* GeSb2SeTe3 (R3m), ultrathin sheet, 1 layer: rev-vdW-DF2 (remark: doubtful) electron affinity 5.04 eV
* CdCoF4 (Cmmm): RPBE largest on-site spin moment 2.714 μB
* B2 iron monoaluminide, (110) facet, 10.1 Å film: LDA (VWN) average DOS within approximately ±0.2 eV of the Fermi level 1.034 states/eV per atom, spin polarization around the Fermi energy -55.42 %, largest on-site spin moment 1.730 μB
* GeCSi6 (Pm): PBEsol average DOS within approximately ±0.4 eV of the Fermi level 0.098 states/eV per atom
* SnZnSi2O6 (C2/c): PBE0@PBE theoretical minimum direct band gap 5.049 eV
* Ti2Ga (P63/mmc), Zn replacing Ga (Zn_{Ga}), 1 in 12: r2SCAN+SOC average DOS within approximately ±0.4 eV of the Fermi level 1.004 states/eV per atom
* SiGe5 (I-4m2), (100) facet, 4.0 Å film, hydrogen-capped: HSE06@PBE theoretical minimum direct band gap 2.732 eV
* BST 50/50 (R3m), neutral missing Ti atom (V_{Ti}) (site 2 of 2), 30-atom cell: PBE total spin moment ms of the cell 4 μB, largest on-site spin moment 0.730 μB
* Zr2As3Se (P4mm), neutral missing As atom (V_{As}) (5-fold site), 24-atom cell, from the pure elements: SCAN (remark: doubtful: it includes the strain energy of another functional's geometry) E_f 2.52 eV
* HfSnSe2Te2 (Pm), sheet, 1 layer: rev-vdW-DF2 average DOS within approximately ±0.2 eV of the Fermi level 0.207 states/eV per atom
* In2GaSb2As (Cm), (010) facet, 6.7 Å film: HSE06+D3(BJ) IP 5.08 eV
* PbSnSe2 (R-3m), (11-20) facet, 17.3 Å film: PBE theoretical minimum direct band gap 0.577 eV